DFT results

compound; symmetry; case; method; remark; net spin moment of the cell [μB]; largest spin moment on one atom [μB]
HfTiO4 (hafnium titanate); No. 18; F(O) center (next to 2 Hf and 1 Ti), x_F = 12.5%; DFT (PBE); -; 1; 0.577
tetragonal strontium nickel molybdate; -; In(Ni) center, 1 of 4 replaced; DFT (PBEsol); -; 5; 1.449
Y3Sc2Al2N7; R3m; S substituting for N (site 2 of 7), 1 in 21; HSE06 hybrid DFT; doubtful; 0.500; 0.054
O1-nickel dioxide; No. 164; F(i) (q = 0) center, periodic cell with 27 atoms; DFT-LDA; doubtful: the moment doesn't fit the electron count, so bands are partly filled on this k-mesh; 0.533; 0.085